Simulation summary

PBEsol run on Cd2HgZn3Te6 [P3m1, No. 156] finished: electron band mass = 0.04 mₑ